DFT results

PET-MAD-S 1.6+D3(BJ) (machine-learned potential) gives ZrSnS4 (space group P2/m) an average volume per atom of 23 Å3/atom.
GLLB-SC predicts that HfZrTiS6 (space group R3) has a harmonic mean of the directional hole effective masses of 0.769 mₑ.
DFT-PBEsol predicts that a substitutional Pt impurity at the Ir site (PtIr) (site 1 of 5) in Ru2Ir5Co5 (space group P3m1) (x_Pt = 20%) (remark: doubtful) has a density of electronic states g(E) within roughly 0.4 eV on either side of the Fermi level of 1.142 states/eV per atom, a spin polarisation in the vicinity of the Fermi level of -9.96 % and a M_tot per cell of 7.845 μB.
DFT-PBE predicts that PbGe3STe2Se (space group Pm) (remark: doubtful: it includes the strain energy of another functional's geometry) has a formation energy of -0.2 eV atom⁻¹.
DFT-PBE predicts that La3Al2GaO9 (space group P-3m1) has a crystallographic density Dx of 6.666 g/cc, an average nearest-neighbor distance of 2.066 Å, a length of lattice vector a of 5.436 Å, a c lattice constant of 6.661 Å, an average bond length from Al to its 6 closest atoms of 1.901 Å and an average bond length from Ga to its 6 closest atoms of 1.966 Å.
DFT-r2SCAN gives the neutral Hg vacancy (VHg) in Cd3HgSTe2Se (space group Cm) (32-atom simulation cell) a mean outward displacement of first-shell atoms from the defect site of -0.218 Å and a maximum host-atom displacement of 0.415 Å.
DFT-PBEsol gives a (11-20)-oriented surface of Zn3STe2 (space group P3m1) (thickness t = 4.1 Å) an electron affinity (EA) of 3.0 eV.
MACE-MPA-0 (machine-learned potential) gives the neutral Rh vacancy (VRh) (next to 10 Pt and 2 Rh) in Pt5Rh3 (space group I4/mmm) (in the platinum-rich limit, using a cell of 32 atoms) an E_form of 0.9 eV.